Computed values

[RPBE//r2SCAN+rVV10] α-cristobalite SiO2(101) with 4.9 single silanols per nm², etch step (*O)3Hf(OH) + HCl(g) → (*O)3HfCl + H2O(g) (HCl replacing OH; Hf in place of the reacting Si atom), 1.63 nm² cell (remark: not checked against measurements; a lower adsorbed state, with the proton already passed, may exist): adsorption energy before reaction (negative if bound) = -0.21 eV
[r2SCAN+rVV10] otherwise Br-covered Si(001)-2×1, reaction AsH3(g) → AsH2* + H* (dissociative adsorption) at the two atoms of one dimer (bare Si and bare Si), 2.36 nm² cell (remark: not checked against measurements): adsorption energy before reaction (negative if bound) = -1.16 eV, reaction energy (from the separated reactants to the product) = -2.62 eV